* Ba$_2$CsPCl$_2$ (P$\bar{6}$m2, hexagonal): DFT-LDA (remark: doubtful) mean electronic relative permittivity 5.041, long-wavelength refractive index (mean over directions) 2.245
* HfCl4 (P2/c), +1% uniaxial strain along [100]: PBE+D3(BJ) static dielectric constant 5.6